First-principles data

At the PET-MAD-S 1.6 (machine-learned potential) level, Ta3In in P4/mmm (-1.2% biaxial strain in the (100) plane) (remark: without LO-TO splitting) shows a highest-frequency Γ mode without LO–TO splitting of 175 cm⁻¹. At the DFT (PBEsol) level, InSbV2O8 in P2 (on the lattice of BiSbV2O8) (remark: without LO-TO splitting) shows a highest-frequency Γ mode without LO–TO splitting of 877 cm⁻¹. At the r2SCAN meta-GGA level, NbSrNO2 in I4cm (-1% uniaxial strain along [110]) (remark: without LO-TO splitting) shows a highest-frequency Γ mode without LO–TO splitting of 926 cm⁻¹. According to PET-OMat-S (machine-learned potential), Ir2NbHfCa in I-4m2 (remark: without LO-TO splitting) has a highest-frequency Γ mode without LO–TO splitting of 212 cm⁻¹. At the HSE06 hybrid DFT level, CdBePo2 in Pmn2_1 (remark: without LO-TO splitting) shows a highest-frequency Γ mode without LO–TO splitting of 443 cm⁻¹. At the DFT (PBEsol) level, PtFeMn in Imm2 (remark: not the ground state; doubtful: the cells may be in different spin or electronic states, so their differences needn't come from the stated change; without LO-TO splitting) shows a highest-frequency Γ mode without LO–TO splitting of 273 cm⁻¹. According to PET-OMat-S (machine-learned potential), Sc3NiCu2 in Cmmm (+3% biaxial strain in the (001) plane, other dimensions held) (remark: without LO-TO splitting) has a highest-frequency Γ mode without LO–TO splitting of 208 cm⁻¹. According to PET-OMat-S (machine-learned potential), Cd4HgS2Se3 in R3m (remark: without LO-TO splitting) has a highest-frequency Γ mode without LO–TO splitting of 264 cm⁻¹. At the r2SCAN meta-GGA level, PtScMg in Cmcm (-4.5% biaxial strain in the (001) plane) (remark: without LO-TO splitting) shows a highest-frequency Γ mode without LO–TO splitting of 355 cm⁻¹. According to r2SCAN+D3(BJ)-ATM, SrSiTeO6 in P-6c2 (remark: without LO-TO splitting) has a highest-frequency Γ mode without LO–TO splitting of 827 cm⁻¹. According to HSE06 hybrid DFT, In2Rh in P4/mmm (remark: without LO-TO splitting) has a highest-frequency Γ mode without LO–TO splitting of 209 cm⁻¹. At the r2SCAN+D3(BJ) level, SnGe3S2Se6 in Pm (remark: without LO-TO splitting) shows a highest-frequency Γ mode without LO–TO splitting of 336 cm⁻¹.